{"compound": "Cu3AlGa2Te6", "space_group": "Cm", "system": "Cm order with 33% unlike pairs", "method": "hybrid DFT (HSE06)", "calculated bandgap energy [eV]": 0.00}
{"compound": "AsSe", "space_group": "#14", "method": "SCAN", "calculated bandgap energy [eV]": 1.35, "measured": "AsSe (amorphous): optical gap 2.0 eV (approximate)"}
{"compound": "Cd₃PCl₃", "space_group": "#6", "method": "DFT (r2SCAN)", "calculated bandgap energy [eV]": 1.63, "measured": "Cd3PCl3 (phase not stated): optical gap 2.7 eV (UV-visible absorption)"}
{"compound": "Ni₈AuInSn₂", "space_group": "#156", "system": "at 16 GPa", "method": "hybrid DFT (HSE06)", "calculated bandgap energy [eV]": 0.00}
{"compound": "Hf₃S₄SeTe", "space_group": "#156", "system": "ε_biax = +0.8% in the (0001) plane", "method": "rev-vdW-DF2", "calculated bandgap energy [eV]": 0.00}
{"compound": "C₁₀H₈Br₂Fe", "space_group": "#4", "method": "HSE06+D3(BJ)", "calculated bandgap energy [eV]": 4.81}
{"compound": "BaCa₅O₆", "space_group": "#12", "system": "+3% (001) biaxial strain, out-of-plane dimension fixed", "method": "hybrid DFT (HSE06)", "calculated bandgap energy [eV]": 4.85}
{"compound": "C4H12Br4FeP", "space_group": "F-43m", "method": "DSH", "calculated bandgap energy [eV]": 5.92}
{"compound": "CaCd2O3", "space_group": "Cmmm", "method": "hybrid DFT (HSE06)", "calculated bandgap energy [eV]": 0.93}
{"compound": "TiPtTe₄", "space_group": "#10", "system": "at 2 GPa", "method": "r2SCAN+rVV10", "calculated bandgap energy [eV]": 0.00}
{"compound": "Cs₂Zn₃Cd₅P₂As₄", "space_group": "#42", "method": "hybrid DFT (HSE06)", "calculated bandgap energy [eV]": 0.88}
{"compound": "La₂Cu₂O₅", "space_group": "#55", "system": "ε_biax = -2.4% in the (001) plane", "method": "DFT-LDA", "calculated bandgap energy [eV]": 0.00}
{"compound": "Ag₉Au", "space_group": "#83", "method": "MVS", "calculated bandgap energy [eV]": 0.00}
{"compound": "Zr₃GeO₈", "space_group": "#121", "system": "uniaxial [001] strain of -0.8%", "method": "hybrid DFT (HSE06)", "calculated bandgap energy [eV]": 5.74}
{"compound": "TaW₂Cu", "space_group": "#225", "method": "hybrid DFT (HSE06)", "calculated bandgap energy [eV]": 0.00}
{"compound": "MnFe5CoGe", "space_group": "P2/m", "system": "+2% biaxial strain in the (100) plane", "method": "HISS", "calculated bandgap energy [eV]": 0.00}